- Si(100)-2×1 with the dangling bond of every dimer atom saturated by one F, etch step (*Ge)2(*GeF)SiF + F2(g) → (*Ge)(*GeF)SiF2 + *GeF (F2 breaking the Si-Ge back bond; Ge in place of three of the site's Si neighbours), 1.18 nm² surface cell: HSE06-D3(BJ)//r2SCAN+rVV10 (remark: its k-points omit Γ, so the gap may be too wide) theoretical pre-reaction bandgap of the thin slab with surface states 1.89 eV, E_HOMO − E_vac of the slab before reaction -7.19 eV, lowest unoccupied level of the slab relative to the vacuum level before reaction -5.30 eV, theoretical post-step slab gap (thin slab, incl. surface states, free of gaseous products) 2.07 eV, vacuum-aligned highest occupied level of the product slab, free of gaseous products -7.37 eV, lowest unoccupied eigenvalue of the reacted slab, referenced to the vacuum level, with no gas-phase products present -5.30 eV
- Ge(110):H (1 H per top Ge), etch step (*Ge)(*GeH)2Ge• + C2F6(g) → (*Ge)(*GeH)2GeF + CF3(CF2)(g) (the dangling bond taking F from C2F6), 1.36 nm² surface cell: HSE06-D3(BJ)//r2SCAN+rVV10 (remark: its k-points omit Γ, so the gap may be too wide) theoretical pre-reaction bandgap of the thin slab with surface states 1.15 eV, E_HOMO − E_vac of the slab before reaction -5.03 eV, lowest unoccupied level of the slab relative to the vacuum level before reaction -3.88 eV, theoretical band gap of the thin slab at the transition state, including surface states 1.27 eV, theoretical post-step slab gap (thin slab, incl. surface states, free of gaseous products) 2.47 eV, vacuum-aligned highest occupied level of the product slab, free of gaseous products -5.36 eV
- (101) face of α-cristobalite (SiO2) bearing 4.9 single silanols (≡Si–OH) per square nanometre, reaction O-AlMe(OiPr)* + H2 → O-AlH(OiPr)* + CH4 (co-reactant's ligand exchange; following O-H* + AlMe2(OiPr) → O-AlMe(OiPr)* + CH4; the grafted Al is bonded to one O and one OH of the surface), 1.63 nm² supercell: HSE06-D3(BJ)//r2SCAN+rVV10 theoretical pre-reaction bandgap of the thin slab with surface states included 6.22 eV, E_HOMO − E_vac of the slab before the reaction step -7.50 eV, slab LUMO energy relative to vacuum before the reaction step -1.28 eV, theoretical thin-slab band gap including surface states at the transition state 5.25 eV, theoretical gap between the highest occupied and lowest unoccupied levels of the reacted thin slab (surface states included, any gaseous product removed) 6.43 eV, vacuum-aligned highest occupied eigenvalue of the slab in the final state without any gas-phase product -7.74 eV